First-principles data

formula; case; functional; remark; excess energy of the P↑ state over the P↓ state [J/m2]
a shorted capacitor of polar (Pca21) Hf0.5Zr0.5O2 (001) between Mo(110) electrodes; 8 cation planes thick, ordered alloy, bcc Mo strained to fit the film, abrupt single-domain model, polarization counted from cubic fluorite, with Zn in place of all the outermost cations and 1 O removed for each outermost cation at its top interface; PBEsol with a finer k-mesh on r²SCAN+rVV10 geometries; not checked against measurements; -0.69